{"compound": "rocksalt americium antimonide", "method": "r2SCAN+rVV10", "bare plasma frequency ω_pl [eV]": 3.57, "square root of the mean-square Fermi velocity [×10⁵ m/s]": 3.63, "resistivity–mean free path product (ρλ) [×10⁻¹⁶ Ω m²]": 14.8}
{"compound": "FeMn2Pt8", "space_group": "C2/m", "method": "DFT-r2SCAN", "bare plasma frequency ω_pl [eV]": 2.79, "square root of the mean-square Fermi velocity [×10⁵ m/s]": 2.37, "resistivity–mean free path product (ρλ) [×10⁻¹⁶ Ω m²]": 18.2, "smallest intraband plasma frequency [eV]": 2.67, "maximum Drude plasma frequency [eV]": 2.86, "ρ_0λ along the best axis [×10⁻¹⁶ Ω m²]": 16.4}
{"compound": "titanium monoxide (TiO)", "space_group": "P1", "method": "r2SCAN+U", "bare plasma frequency ω_pl [eV]": 0.45, "square root of the mean-square Fermi velocity [×10⁵ m/s]": 1.53, "resistivity–mean free path product (ρλ) [×10⁻¹⁶ Ω m²]": 383, "smallest intraband plasma frequency [eV]": 0.35, "maximum Drude plasma frequency [eV]": 0.54, "ρ_0λ along the best axis [×10⁻¹⁶ Ω m²]": 293}
{"compound": "Ba3Ge3Zn2", "space_group": "Cmcm", "method": "DFT-r2SCAN", "bare plasma frequency ω_pl [eV]": 0.74, "square root of the mean-square Fermi velocity [×10⁵ m/s]": 4.97, "resistivity–mean free path product (ρλ) [×10⁻¹⁶ Ω m²]": 512, "smallest intraband plasma frequency [eV]": 0.39, "maximum Drude plasma frequency [eV]": 1.10, "ρ_0λ along the best axis [×10⁻¹⁶ Ω m²]": 271}
{"compound": "ZrTe2", "space_group": "C2/m", "method": "r2SCAN+rVV10", "bare plasma frequency ω_pl [eV]": 2.68, "square root of the mean-square Fermi velocity [×10⁵ m/s]": 5.12, "resistivity–mean free path product (ρλ) [×10⁻¹⁶ Ω m²]": 36.8, "smallest intraband plasma frequency [eV]": 1.46, "maximum Drude plasma frequency [eV]": 3.19, "ρ_0λ along the best axis [×10⁻¹⁶ Ω m²]": 25.6}
{"compound": "Cu2LiO3", "space_group": "Pmmn", "method": "DFT-r2SCAN", "bare plasma frequency ω_pl [eV]": 3.62, "square root of the mean-square Fermi velocity [×10⁵ m/s]": 4.11, "resistivity–mean free path product (ρλ) [×10⁻¹⁶ Ω m²]": 16.2, "smallest intraband plasma frequency [eV]": 1.02, "maximum Drude plasma frequency [eV]": 6.05, "ρ_0λ along the best axis [×10⁻¹⁶ Ω m²]": 5.99}
{"compound": "Ba2Ga4Ge3In", "space_group": "P-4m2", "method": "DFT-r2SCAN", "bare plasma frequency ω_pl [eV]": 4.51, "square root of the mean-square Fermi velocity [×10⁵ m/s]": 8.51, "resistivity–mean free path product (ρλ) [×10⁻¹⁶ Ω m²]": 22.6, "smallest intraband plasma frequency [eV]": 0.89, "maximum Drude plasma frequency [eV]": 5.49, "ρ_0λ along the best axis [×10⁻¹⁶ Ω m²]": 15.5}
{"compound": "Al5NiPdZr", "space_group": "I4mm", "method": "DFT-r2SCAN", "bare plasma frequency ω_pl [eV]": 3.88, "square root of the mean-square Fermi velocity [×10⁵ m/s]": 6.30, "resistivity–mean free path product (ρλ) [×10⁻¹⁶ Ω m²]": 21.6, "smallest intraband plasma frequency [eV]": 2.57, "maximum Drude plasma frequency [eV]": 4.39, "ρ_0λ along the best axis [×10⁻¹⁶ Ω m²]": 17.1}
{"compound": "Al5La2Ni3", "space_group": "Cmc21", "method": "DFT-r2SCAN", "bare plasma frequency ω_pl [eV]": 2.78, "square root of the mean-square Fermi velocity [×10⁵ m/s]": 2.80, "resistivity–mean free path product (ρλ) [×10⁻¹⁶ Ω m²]": 19.6, "smallest intraband plasma frequency [eV]": 1.84, "maximum Drude plasma frequency [eV]": 3.98, "ρ_0λ along the best axis [×10⁻¹⁶ Ω m²]": 10.1}
{"compound": "CoInLa6", "space_group": "C2/m", "method": "DFT-r2SCAN", "bare plasma frequency ω_pl [eV]": 2.33, "square root of the mean-square Fermi velocity [×10⁵ m/s]": 2.69, "resistivity–mean free path product (ρλ) [×10⁻¹⁶ Ω m²]": 26.3, "smallest intraband plasma frequency [eV]": 2.20, "maximum Drude plasma frequency [eV]": 2.51, "ρ_0λ along the best axis [×10⁻¹⁶ Ω m²]": 22.9}
{"compound": "Zr4C3N", "space_group": "Pm-3m", "method": "DFT-r2SCAN", "bare plasma frequency ω_pl [eV]": 4.70, "square root of the mean-square Fermi velocity [×10⁵ m/s]": 7.70, "resistivity–mean free path product (ρλ) [×10⁻¹⁶ Ω m²]": 17.3}
{"compound": "A15 AuNb3", "method": "DFT-r2SCAN", "bare plasma frequency ω_pl [eV]": 3.57, "square root of the mean-square Fermi velocity [×10⁵ m/s]": 2.48, "resistivity–mean free path product (ρλ) [×10⁻¹⁶ Ω m²]": 11.2, "transport spin polarization P_t [%]": 5}